DFT results

When NiSe2O5 [C2/c, monoclinic] is calculated with r²SCAN+U+rVV10, the average Ni Bader charge is 1.41 e, the average Se Bader charge is 2.09 e and the average O Bader charge is -1.12 e.
We ran r²SCAN on MnPdAu2 [P4/mmm, tetragonal] and found that its average Mn Bader charge is 1.06 e, its average Pd Bader charge is -0.09 e and its average Au Bader charge is -0.48 e.
When CePt2 [Fd-3m] is calculated with r²SCAN, the average Ce Bader charge is 1.50 e and the average Pt Bader charge is -0.75 e.
When K8Na3Tl13 [R-3m, rhombohedral] is calculated with r²SCAN, the average K Bader charge is 0.71 e, the average Na Bader charge is 0.76 e and the average Tl Bader charge is -0.61 e.
We ran r²SCAN+rVV10 on Sr2Pt4Bi3Sb [P-4m2, tetragonal] and found that its average Sr Bader charge is 1.46 e, its average Pt Bader charge is -1.04 e, its average Bi Bader charge is 0.34 e and its average Sb Bader charge is 0.22 e.
When K3ReO5 [P3121, trigonal] is calculated with r²SCAN, the average K Bader charge is 0.87 e, the average Re Bader charge is 2.98 e and the average O Bader charge is -1.12 e.
When LaYAuZn [P4mm, tetragonal] is calculated with r²SCAN, the average La Bader charge is 1.27 e, the average Y Bader charge is 1.62 e, the average Au Bader charge is -1.67 e and the average Zn Bader charge is -1.22 e.
We ran r²SCAN on NiPd2Cu3 [P-1, triclinic] and found that its average Ni Bader charge is 0.17 e, its average Pd Bader charge is -0.33 e and its average Cu Bader charge is 0.16 e.
When Ba2Ir2Si2B [C2/m, monoclinic] is calculated with r²SCAN, the average Ba Bader charge is 1.27 e, the average Ir Bader charge is -1.73 e, the average Si Bader charge is 0.39 e and the average B Bader charge is 0.14 e.
We ran r²SCAN+rVV10 on RbLiPb2I6 [R3, rhombohedral] and found that its average Rb Bader charge is 0.82 e, its average Li Bader charge is 0.92 e, its average Pb Bader charge is 1.02 e and its average I Bader charge is -0.63 e.
We ran r²SCAN on BaCa3Mg8 [R3m, rhombohedral] and found that its average Ba Bader charge is 0.87 e, its average Ca Bader charge is 1.25 e and its average Mg Bader charge is -0.58 e.
We ran r²SCAN+rVV10 on In3SbS2 [Pmn21, orthorhombic] and found that its average In Bader charge is 0.84 e, its average Sb Bader charge is -0.44 e and its average S Bader charge is -1.04 e.
We ran r²SCAN on TiNbNi2Si4 [P4mm, tetragonal] and found that its average Ti Bader charge is 1.35 e, its average Nb Bader charge is 1.05 e, its average Ni Bader charge is -0.46 e and its average Si Bader charge is -0.37 e.
When Ca6Co(CN2)2N3 [P21212, orthorhombic] is calculated with r²SCAN, the average Ca Bader charge is 1.47 e, the average Co Bader charge is 0.10 e, the average C Bader charge is 1.60 e and the average N Bader charge is -1.73 e.
When Y2Mg2In [R-3m] is calculated with r²SCAN, the average Y Bader charge is 1.18 e, the average Mg Bader charge is -0.09 e and the average In Bader charge is -2.18 e.
When Sc6AsP5 [C2/m, monoclinic] is calculated with r²SCAN, the average Sc Bader charge is 1.71 e, the average As Bader charge is -1.62 e and the average P Bader charge is -1.72 e.
We ran r²SCAN on ScZn12 [I4/mmm, tetragonal] and found that its average Sc Bader charge is 1.52 e and its average Zn Bader charge is -0.13 e.
When Ti5Rh6Au [Immm] is calculated with r²SCAN, the average Ti Bader charge is 1.51 e, the average Rh Bader charge is -1.13 e and the average Au Bader charge is -0.78 e.
When BaIn3 [P63/mmc, hexagonal] is calculated with r²SCAN, the average Ba Bader charge is 1.21 e and the average In Bader charge is -0.40 e.
We ran r²SCAN on NaBaP3O6N3H3 [C2/m, monoclinic] and found that its average Na Bader charge is 0.90 e, its average Ba Bader charge is 1.71 e, its average P Bader charge is 3.76 e, its average O Bader charge is -1.57 e, its average N Bader charge is -1.96 e and its average H Bader charge is 0.47 e.
We ran r²SCAN+rVV10 on LiPbI3 [P21/m, monoclinic] and found that its average Li Bader charge is 0.89 e, its average Pb Bader charge is 1.02 e and its average I Bader charge is -0.64 e.
When SrCaGe2N4 [I-4, tetragonal] is calculated with r²SCAN, the average Sr Bader charge is 1.49 e, the average Ca Bader charge is 1.51 e, the average Ge Bader charge is 1.99 e and the average N Bader charge is -1.74 e.
We ran r²SCAN on CaIrAl2 [Cmcm] and found that its average Ca Bader charge is 1.39 e, its average Ir Bader charge is -4.24 e and its average Al Bader charge is 1.42 e.
When CsLuS2 [P63/mmc, hexagonal] is calculated with r²SCAN+rVV10, the average Cs Bader charge is 0.78 e, the average Lu Bader charge is 2.00 e and the average S Bader charge is -1.39 e.